Calculated properties

At the DFT-HSE06 level, the (100) surface of Hg2ZnSTe2 (I-4m2) (10.9 Å film) shows a VBM depth below vacuum of 5.48 eV.